First-principles data

Compound; Space group; System; Theory; Result
GeSSe; Cc, No. 9; -; DFT-PBEsol; "lowest optical-branch frequency at the BZ center (negative for an imaginary mode) 58.93 cm^-1; average ε∞ 7.073; average κL at 300 K 3.093 W/m·K; lattice thermal conductivity (κxx + κyy + κzz)/3 at 300 K with one isotope per element 3.171 W/m·K; n∞ (orientational average) 2.659"
NaRhTe2; P-3m1, No. 164; -; DFT-PBEsol; "lowest optical-branch frequency at the BZ center (negative for an imaginary mode) 110.8 cm^-1; average κL at 300 K 4.300 W/m·K; κL (⊥ c, 300 K) 5.839 W/m·K; lattice thermal conductivity in the c direction at 300 K 1.222 W/m·K; lattice thermal conductivity (κxx + κyy + κzz)/3 at 300 K with one isotope per element 4.351 W/m·K"
Pb2HfZrO6; Imm2, No. 44; -; DFT-PBEsol; "lowest optical-branch frequency at the BZ center (negative for an imaginary mode) -34.15 cm^-1; average ε∞ 5.894; n∞ (orientational average) 2.428"
Ti3InN; Pm-3m; +1% biaxial strain in the (001) plane; DFT-PBEsol; lowest optical-branch frequency at the BZ center (negative for an imaginary mode) 165.6 cm^-1
KBaSeBr; P4/mmm; -; PET-OMAD-S (machine-learned potential); "lowest optical-branch frequency at the BZ center (negative for an imaginary mode) 43.32 cm^-1; average κL at 300 K 2.991 W/m·K; κL (⊥ c, 300 K) 3.216 W/m·K; lattice thermal conductivity in the c direction at 300 K 2.542 W/m·K; lattice thermal conductivity (κxx + κyy + κzz)/3 at 300 K with one isotope per element 3.016 W/m·K"
LaScCu2; P4/mmm; on the lattice of LaScZn2; DFT-HSE06; lowest optical-branch frequency at the BZ center (negative for an imaginary mode) 62.75 cm^-1
YLuInO2; I4mm, No. 107; -; DFT-HSE06; lowest optical-branch frequency at the BZ center (negative for an imaginary mode) 54.46 cm^-1
Sr2CN2F2; P-3m1, No. 164; -; DFT-PBEsol; "lowest optical-branch frequency at the BZ center (negative for an imaginary mode) 70.45 cm^-1; average ε∞ 2.707; n∞ (orientational average) 1.645; ne − no 0.198"
CaLa2Ga3; P4/mmm; -; DFT-HSE06; lowest optical-branch frequency at the BZ center (negative for an imaginary mode) 60.66 cm^-1
YIrP2; I-4m2, No. 119; -; DFT-HSE06; lowest optical-branch frequency at the BZ center (negative for an imaginary mode) 130.3 cm^-1
SrAl2S4; I422, No. 97; +1.6% biaxial strain in the (110) plane, other dimensions held; r2SCAN+D3(BJ); "lowest optical-branch frequency at the BZ center (negative for an imaginary mode) 63.43 cm^-1; average ε∞ 4.222; n∞ (orientational average) 2.055"
Cd4Zn3S5Te2; R3m; -1% biaxial strain in the (0001) plane; PET-OMat-S+D3(BJ) (machine-learned potential); lowest optical-branch frequency at the BZ center (negative for an imaginary mode) 14.93 cm^-1
KNaAsH; P3m1, No. 156; on the lattice of KNaPH; DFT-PBEsol; "lowest optical-branch frequency at the BZ center (negative for an imaginary mode) 63.17 cm^-1; average ε∞ 5.524; n∞ (orientational average) 2.350"
La2Sr2S3OCl2; Pm, No. 6; -; MACE-MPA-0 (machine-learned potential); lowest optical-branch frequency at the BZ center (negative for an imaginary mode) 44.87 cm^-1
LiSrAs; P4/nmm, No. 129; -; DFT-HSE06; lowest optical-branch frequency at the BZ center (negative for an imaginary mode) 91.48 cm^-1
L12 Ni3Ge; -; +1.6% uniaxial strain along [111]; DFT-HSE06; lowest optical-branch frequency at the BZ center (negative for an imaginary mode) 146.2 cm^-1